Computed values

formula & space group & case & functional & remark & effective mass of electrons [m0] & expt. \\
\hline
vacancy-ordered double perovskite cesium hexachlorostannate(IV) & Fm-3m, No. 225 & [001] axis strained uniaxially by +2.4% & LDA & - & 0.44 & - \\
WMoTe$_{4}$ & P-6m2, No. 187 & under biaxial strain of -0.75% in the (0001) plane & optB88-vdW & - & 0.46 & - \\
Hf3PtS8 & R-3m & - & GLLB-SC & - & 0.43 & - \\
Na$_{2}$H$_{3}$CO$_{4}$F & P2$_{1}$/m, No. 11 & under biaxial strain of -1% in the (010) plane & r²SCAN & - & 0.58 & - \\
GaB$_{3}$N$_{3}$P & Cm, No. 8 & - & vdW-DF-C09 & - & 0.61 & - \\
LaSc$_{2}$FeO$_{6}$ & R3, No. 146 & - & PBE & doubtful & 5.44 & - \\
Cd$_{5}$S$_{3}$Se$_{2}$ & I-4m2, No. 119 & - & PBEsol & - & 0.08 & - \\
lanthanum dititanate & Cmc2$_{1}$, No. 36 & [010], [100] shear strain component = +2.4% & r²SCAN & - & 1.57 & - \\
lanthanum scandium oxide & P-3m1, No. 164 & - & AM05 & - & 1.69 & - \\
GeSiC$_{2}$ & P-4m2, No. 115 & - & PBE+D3 & - & 0.29 & - \\
gamma-GaSe & R3m & - & r2SCAN+D3(BJ) & - & 0.14 & GaSe (phase not stated): electron mass = 0.3 m_e (along c, direct-gap conduction band minimum) \\
B$_{4}$N$_{3}$P & Cm, No. 8 & under biaxial strain of +0.75% in the (001) plane & optB88-vdW & - & 0.45 & - \\